{"formula": "alpha-tin monoxide", "sg": "P4/nmm, tetragonal", "case": "sodium-on-tin substitution", "xc": "HSE", "remark": "this method missed its lab check", "highest stable charge q [e]": 0.00, "minimum stable charge state [e]": -1}
{"formula": "monoclinic ordered Ga₀.₁₂₅Al₀.₈₇₅N", "sg": "Cm, monoclinic", "case": "chlorine in an interstitial position, ordered alloy", "xc": "HSE", "remark": "a lower state may be missing; this method missed its lab check", "highest stable charge q [e]": 1, "minimum stable charge state [e]": -1}
{"formula": "α-germanium telluride", "case": "aluminum-on-germanium substitution", "xc": "DD-RSH-CAM", "remark": "a charge may not be stable; this method missed its lab check", "highest stable charge q [e]": 1}
{"formula": "ferroelectric orthorhombic hafnium oxide", "case": "gadolinium-on-hafnium substitution", "xc": "HSE", "remark": "not checked against measurements", "highest stable charge q [e]": 1, "minimum stable charge state [e]": -1}
{"formula": "gallium nitride", "case": "phosphorus-on-gallium substitution", "xc": "DD-RSH-CAM", "remark": "a further charge may be stable", "highest stable charge q [e]": 2, "minimum stable charge state [e]": 0.00}
{"formula": "zincblende boron arsenide", "case": "beryllium-on-boron substitution", "xc": "HSE", "remark": "not checked against measurements", "highest stable charge q [e]": 0.00, "minimum stable charge state [e]": -1}
{"formula": "tellurium-I", "case": "boron in an interstitial position", "xc": "r²SCAN+rVV10 with HSE06 band edges", "remark": "a lower state may be missing; a further charge may be stable; this method missed its lab check", "highest stable charge q [e]": 1, "minimum stable charge state [e]": -1}
{"formula": "cubic dysprosium oxide", "sg": "Ia3̄, cubic", "case": "chlorine in an interstitial position", "xc": "DD-RSH-CAM", "remark": "a lower state may be missing; this method missed its lab check", "highest stable charge q [e]": 1}
{"formula": "tellurantimony (antimony telluride)", "case": "chromium-on-antimony substitution", "xc": "HSE", "remark": "this method missed its lab check", "highest stable charge q [e]": 0.00, "minimum stable charge state [e]": -1}
{"formula": "cristobalite-like germanium diselenide", "sg": "I4̄2d, tetragonal", "case": "magnesium-on-germanium substitution", "xc": "r²SCAN+rVV10 with HSE06 band edges", "remark": "a further charge may be stable", "highest stable charge q [e]": 0.00, "minimum stable charge state [e]": -2}
{"formula": "monoclinic ordered Sc₀.₁₂₅Al₀.₈₇₅N", "sg": "Cm, monoclinic", "case": "sodium in an interstitial position, ordered alloy", "xc": "DD-RSH-CAM", "remark": "a lower state may be missing; the carriers may be the host's own; a further charge may be stable; this method missed its lab check", "highest stable charge q [e]": 1, "minimum stable charge state [e]": 0.00}
{"formula": "gallium phosphide", "case": "antimony-on-gallium substitution", "xc": "HSE", "highest stable charge q [e]": 2}
{"formula": "rutile titanium dioxide", "case": "lanthanum-on-titanium substitution", "xc": "DD-RSH-CAM", "remark": "this method missed its lab check", "highest stable charge q [e]": 1, "minimum stable charge state [e]": -1}
{"formula": "zinc telluride", "case": "copper in an interstitial position", "xc": "r²SCAN+rVV10 with HSE06 band edges", "remark": "a lower state may be missing; a further charge may be stable", "highest stable charge q [e]": 1}
{"formula": "YAl3N4", "sg": "Cm", "case": "Mo on Y's site, an ordered alloy", "xc": "r²SCAN with HSE06 band edges", "highest stable charge q [e]": 3, "minimum stable charge state [e]": 0.00}
{"formula": "monoclinic tungsten trioxide", "sg": "P2₁/c, monoclinic", "case": "molybdenum-on-tungsten substitution", "xc": "DD-RSH-CAM", "remark": "the carriers may be the host's own; a charge may not be stable; a further charge may be stable", "highest stable charge q [e]": 2}